DFT results

Task: estimate the PBEsol result for Pd6Pt (C2/m) (keeping the Rh6Pt lattice).
Answer: compression modulus 300 GPa

Task: estimate the LDA result for YPd4Cu2Si (R-3m) (+0.75% biaxial strain parallel to (0001)).
Answer: near-Fermi-level density of states (DOS, window half-width ≈ 0.2 eV) 0.474 states/eV per atom